rock-salt LuS, Y incorporated on the Lu sublattice, 1 in 16
functional: GGA-PBEsol
lattice constant a: 5.318 angstrom
average nearest-neighbor distance at the 6-coordinate dopant site: 2.694 angstrom
lattice volume change on a per-atom basis: 0.598 %

MgO₂Pb (#129)
functional: GGA-PBE
lattice constant a: 3.212 angstrom
unit-cell parameter c: 11.98 angstrom
theoretical density: 7.079 g cm⁻³
average nearest-neighbor distance: 2.193 angstrom
shortest interatomic distance: 2.049 angstrom